DFT results

an O vacancy near the interface of SiO2 on the polar faces of 4H-SiC, 1.2 Å into the amorphous SiO2 from interface 2, the C face, (000-1), of 4H-SiC against SiO2, total charge 0, reaction: Si-Si + H2O → Si-OH + H-Si
functional: HISS
remark: one path at one site in one model; the top is that of the reactants' approach, before the bond breaks; the bond breaks after this top; not checked against measurements
energy barrier from the initial state to the transition state: 0.09 eV
activation energy of the reverse reaction: 2.61 eV

the reaction AlHCl2* → AlHCl* + Cl* on Al/Ru-terminated RuAl(110)
functional: harmonic transition-state theory on optB88-vdW//rev-vdW-DF2
remark: the same calculation in rev-vdW-DF2 missed its lab check on barriers
log10(kf/s⁻¹) at 200 °C: 10.9
log10(kf/s⁻¹) at 300 °C: 11.3
log10(kf/s⁻¹) at 400 °C: 11.5
lg(k_rev/s⁻¹) at 300 °C, site-normalised, unit coverages: 10.2
log10 of the reactive sticking coefficient at 300 °C: 0.0

an N dangling bond (backed by two Si) with added F near the interface of Si3N4 on the polar faces of Al0.25Ga0.75N, 3.3 Å into the amorphous Si3N4 from interface 1, the metal face, (0001), of Al0.25Ga0.75N against Si3N4
functional: DFT-HSE06
remark: one site in one model; the passivant doesn't stay bonded at the defect; the defect moves or rebonds away from this site; this method missed its lab check
isotropic HFCC (14N) of the atom with the largest spin population, charge state -1: 22.0 MHz

Ga-Zn-O in the amorphous phase (Ga:Zn at. ratio 1:1), O atom (neighbours Ga at 1.79 Å (which has 4 O), Ga at 1.81 Å (5 O), Zn at 2.03 Å (4 O)), defect-free, melt-quenched sample 3
functional: r²SCAN ΔSCF
remark: not checked against measurements; a learned potential made the glass
O 1s core-level shift (CLS) from the mean O binding energy in the pristine film: -0.67 eV